We ran r²SCAN on orthorhombic EuNb8O14 [Pbam] and found that its computed band gap is 0.00 eV.
When Mg3Nb6O11 [P-3m1] is calculated with an optimally tuned hybrid with spin-orbit coupling, the computed band gap is 1.15 eV.